aqueous cleavage of the Si-O bond of Si-OH at a corner of the cage Si4O6, whose other corners bear H (a cluster model of SiO2) by OH⁻, extra explicit waters: 3, etchant: 1 M, mechanism: associative; PBE0-D3(BJ)/SMD//B3LYP-D4 (remark: this method missed its lab check); complexation free energy at 25 °C (reactant complex minus separated reactants): -34.7 kJ/mol; Gibbs energy change at 25 °C on going from the separated reactants to transition state 1 (Si-O formation accompanied by 2 H transfers): 29.1 kJ/mol; ΔG(INT1, adduct) at 25 °C relative to separated reactants: -20.7 kJ/mol; relative free energy ΔG of transition state 2 (Si–O bond making accompanied by 2 H transfers) at 25 °C with the separated reactants taken as zero: 28.2 kJ/mol; ΔG(IM2) relative to isolated reactants (adduct, T = 25 °C): 1.2 kJ/mol; Gibbs energy ΔG of the Si–O bond-breaking transition state TS3 at 25 °C referenced to infinitely separated reactants: 3.7 kJ/mol
reaction of GeH3-OH with HF in water that breaks the Ge-O bond, extra explicit waters: 3, etchant: 1 M, mechanism: associative; LC-ωPBE-D3(BJ)/SMD//B3LYP-D4 (remark: this method missed its lab check); complexation free energy at 25 °C (reactant complex minus separated reactants): 15.0 kJ/mol; G(product complex) − G(separated reactants) at 25 °C: 14.9 kJ/mol
the aqueous cleavage of the Si-O bond of Si(OH)2F-OSi(OH)3 (a cluster model of SiO2) by F⁻, 1 further explicit water, etchant at 1 mol/L, associative path; LC-ωPBE-D3(BJ)/SMD//B3LYP-D4 (remark: this method missed its lab check; with so few waters the separated reactants lie too high, so the etchant seems too reactive); complexation free energy at 25 °C (reactant complex minus separated reactants): -35.2 kJ/mol; ΔG of TS1 for Si-F bond formation at 25 °C with respect to the separate reactants: -14.9 kJ/mol; free energy of the adduct intermediate relative to the isolated reactants at 25 °C: -39.1 kJ/mol; free energy of the second transition state (Si–O bond breaking) relative to the isolated reactants at 25 °C: 30.7 kJ/mol; G(product complex) − G(separated reactants) at 25 °C: -32.5 kJ/mol
scission of the Si-N bond of SiF3-N(SiH3)2 (a Si3N4 model cluster) by OH⁻ in aqueous solution, extra explicit waters: 4, etchant: 1 M, mechanism: associative; r²SCAN-D4/SMD//B3LYP-D4 (remark: this method missed its lab check); complexation free energy at 25 °C (reactant complex minus separated reactants): 29.8 kJ/mol; free energy at 25 °C of the second activated complex (2 hydrogen transfers) relative to the sum of the individual reactant free energies: -8.3 kJ/mol; ΔG(IM2) relative to isolated reactants (adduct, T = 25 °C): -77.9 kJ/mol; Gibbs free energy of the third transition state (Si–N cleavage with 2 H transfers) relative to the separated reactants at 25 °C: -9.8 kJ/mol; G(product complex) − G(separated reactants) at 25 °C: -95.7 kJ/mol